DFT results

W diffusion along the Σ9 (221)[1-10] symmetric tilt grain boundary in fcc Rh | DFT (PBEsol) (remark: the same calculation in r2SCAN missed its lab check) | vacancy-mediated migration barrier of substitutional W on Rh sites along [1-10], as an W–vacancy pair 1.11 eV | vacancy-mediated migration barrier of substitutional W on Rh sites along [11-4], as an W–vacancy pair 1.25 eV | W interstitial(cy) migration barrier along [1-10] 1.06 eV | W interstitial(cy) migration barrier along [11-4] 1.53 eV
tungsten diffusion along the CSL heterointerface of Rh(111) and Al-terminated α-phase Al2O3(0001), commensurate 3:1 interface supercell, rotated 30°, Al2O3 strained -2.2%/-2.2% | DFT (PBEsol) (remark: the same calculation in r2SCAN missed its lab check; an idealized interface; the cell's two interfaces act on each other across the thin layer) | vacancy-mediated migration barrier of substitutional W on Rh sites along [-101], as an W–vacancy pair 2.37 eV | vacancy-mediated migration barrier of substitutional W on Rh sites along [1-21], as an W–vacancy pair 2.37 eV